SrTaNb2O6 (Amm2) was studied in PBE, where its ΔHf equals -2.27 eV/atom. Within PBEsol, Cu (Fm3̄m) (remark: doubtful) is found to have a Hill shear modulus of 61.61 GPa, an E_Hill of 166.1 GPa, an elastic constant C11 of 224.5 GPa, an elastic constant C12 of 161.5 GPa, an elastic constant C44 of 96.30 GPa and a VRH Poisson's ratio of 0.348. Experiment gives it a shear modulus of 44 GPa (approximate), a Young's modulus of 117 GPa (bulk material), a C11 of 168.4 GPa (cubic, single crystal, 298 K), a C12 of 121 GPa (single crystal, 300 K), a C44 of 75.4 GPa (single crystal, 298 K, adiabatic) and a Poisson's ratio of 0.34 (fcc, 293 K).